DFT results

* h-BN (P63/mmc), +2.4% biaxial strain in the (0001) plane: rev-vdW-DF2 electron effective mass 0.52 m_e
* tetragonal GeGa2S4 (I-4m2, No. 119): PET-OMat-S (machine-learned potential) E_f -0.32 eV per atom